trigonal Al3 Pd2 Rh1 in P-3m1 was studied in HSE12 (remark: doubtful: it includes the strain energy of another functional's geometry), where its E_mix (ref. RhAl and PdAl, both Pm-3m) equals 66.92 meV/atom.